{"formula": "hcp Mg", "sg": "P63/mmc, #194", "case": "(0001) surface, 12.8 Å film", "observed": "Mg (P63/mmc): mean surface energy 0.79 J/m²", "xc": "DFT-PBEsol", "surface energy σ [J/m2]": 0.59}
{"formula": "BaSrTiSnO6", "sg": "F-43m, #216", "case": "Na_Ba defect, 1 in 4", "xc": "DFT-r2SCAN", "theoretical max. energy gap near EF [eV]": 3.813, "theoretical highest occupied to lowest unoccupied eigenvalue gap [eV]": 0.000}
{"formula": "CuAg2TaS2Te2", "sg": "Cmm2, #35", "xc": "PBE0", "remark": "doubtful: it includes the strain energy of another functional's geometry", "mixing enthalpy with respect to Cmm2 Cu3TaS2Te2 and Cmm2 Ag3TaS2Te2 [meV/atom]": -5.940}
{"formula": "Re2N", "sg": "P63/mmc, #194", "case": "neutral B_i defect, 24-atom cell, N-rich", "xc": "DFT-PBEsol", "remark": "doubtful", "E_f [eV]": 2.25}
{"formula": "MgZn2O3", "sg": "Imm2", "case": "(010) surface, 4.9 Å film", "xc": "DFT-PBE", "electron affinity [eV]": 3.97}
{"formula": "Cs4PbCl6", "sg": "R-3c", "xc": "PET-MAD-S 1.6+D3(BJ) (machine-learned potential)", "mean atomic volume [Å3/atom]": 37.3}
{"formula": "rocksalt CdS", "case": "P_S defect, 1 in 16", "xc": "LAK", "remark": "doubtful: it includes the strain energy of another functional's geometry", "energy of substitution [eV]": 2.92}
{"formula": "MgS", "sg": "P63mc", "case": "(10-10) surface, 10.5 Å film", "xc": "HSE06@PBE", "electron affinity [eV]": 3.67}
{"formula": "SiGe", "sg": "P1", "observed": "Si0.5Ge0.5 (alloy, amorphous): optical gap 1.43 eV (film, hydrogenated a-Si,Ge:H, about 50 at.% Ge, magnetron sputtered, Tauc plot)", "xc": "HSE06@PBE", "theoretical max. energy gap near EF [eV]": 1.191, "theoretical highest occupied to lowest unoccupied eigenvalue gap [eV]": 1.191}
{"formula": "HfWO4", "sg": "Cmmm, #65", "case": "(010) surface, 10.5 Å film", "xc": "DFT-PBE", "surface energy σ [J/m2]": 0.87}
{"formula": "Ge2SnSiO8", "sg": "P-1, #2", "xc": "AM05", "me* [m_0]": 0.24}
{"formula": "AgAl", "sg": "P-6m2, #187", "case": "Si_Al defect, under -0.8% of biaxial strain in the (0001) plane, 8.33% Si", "xc": "DFT (LDA)", "electronic DOS in a window of about ±0.4 eV centered on the Fermi energy [states/eV per atom]": 0.264}